Task: estimate the RPBE//r2SCAN+rVV10 result for the etch step (*NH)3SiF + H(g) → (*NH)2SiHF + *NH• (H• breaking the Si-N back bond, from the Si side; NH in place of three of the site's O neighbours) on α-cristobalite SiO2(101) with 4.9 single silanols per nm² (1.63 nm² cell) (remark: not checked against measurements).
Answer: pre-reaction adsorption energy, negative for a bound state 0.08 eV and best-site reaction energy, ΔE_r, with the separated reactants as the zero of energy 1.02 eV

Q: What does RPBE//r2SCAN+rVV10 give for the etch step H2O2(g) → H2O (near the surface, with no covalent bond to it) + O (on its neighbour Si and the site's own Si), with the surface's Si-Si (the named bond) parted (the first reaction of H2O2 near the Si-Si back bond of (*Si)2Si(OH)2; once the site has reacted with 1 H2O) on Si(100) 2×1 with both atoms of every dimer bearing one H (surface unit cell of 1.18 nm²) (remark: not checked against measurements)?
A: The pre-reaction adsorption energy, negative for a bound state is -0.17 eV and the reaction energy relative to the separated reactants is -4.73 eV.